First-principles data

a single Mo adatom on Cu(111) under 3% of biaxial compression was studied in DFT (PBEsol) (remark: the same calculation in r2SCAN+rVV10 missed its lab check on metal adatoms), where its adsorption energy from the free atom (negative if bound) equals -2.874 eV.